First-principles data

ordered Hf0.5Zr0.5O2 in #7, missing O atom paired with Y at the Zr position, at an O site coordinated by 1 Hf and 2 Zr (mean distance 2.11 Å), magnetic moment 0 μB in charge state -1 and 1 μB in charge state -2, metastable configuration in charge state -1
functional: HISS
remark: one charge is never the lowest (negative U); the pair isn't bound at some charges; such barriers missed their lab check, and real ones can be far lower
classical electron capture barrier at charge -1 from the configuration coordinate diagram: 0.06 eV
Marcus activation energy for electron capture by the defect in charge state -1: 0.06 eV

diamond-cubic Ge in Fd-3m, C on Ge's site next to C on Ge's site, net spin 1 μB at charge -1 and 0 μB at charge -2
functional: r2SCAN
remark: the spin is unsure; the pair isn't bound at some charges; one charge would lose its carrier to a band; from an extrapolated curve; such barriers missed their lab check, and real ones can be far lower
hole capture barrier Eb (classical, CCD, initial charge state q = -2): 0.78 eV